| crystal | case | functional | remark | result |
|---|---|---|---|---|
| gas-phase dissociative electron attachment e⁻ + GeHMe → GeMe⁻ + H | - | PBE0-D3(BJ)//ωB97X-D3(BJ) | not checked against measurements | thermochemical threshold Eth(0 K) 1.94 eV |
| breakdown of HCOOH* into HCO* and OH* on an Mo(110) surface carrying a preadsorbed F layer of 7.1 atoms per nm² | A = 1.12 nm² | rev-vdW-DF2 | this method missed its lab check on clean surfaces' barriers; the barrier may be too high, as the path starts above the reactants' lowest state; the layer rearranges into a higher form than its reference, and a lower one may exist; any barrier to entering the layer is left out | ETS − E(gas-phase reactant) -0.88 eV |